We ran HSE06 on the neutral Pd vacancy (V_Pd) in tetragonal K3PdH5 (potassium palladium hydride) in #127 (calculated in a cell of 36 atoms) and found that its theoretical widest gap in the density of states around EF is 3.181 eV and its theoretical E_gap (HOMO-LUMO) is 0.478 eV.
We ran SevenNet-0 (machine-learned potential) on C substituting for N (next to 2 Hf, 1 Nb and 3 Zr) in HfZr2NbN4 in P2/m (1 in 16) and found that its substitution energy E_sub is 1.2 eV.
We ran r2SCAN on Zn replacing Mg (Zn_Mg) in tetragonal intermetallic MgY4Ga3 in #123 (1 of 4 replaced) and found that its DOS within ~0.4 eV of EF is 0.500 states/eV per atom.
When Ga substituting for Cd in MgCd2HgTe4 in Amm2 (1 in 8) is calculated with PET-OMat-S (machine-learned potential), the substitution energy E_sub is 0.5 eV.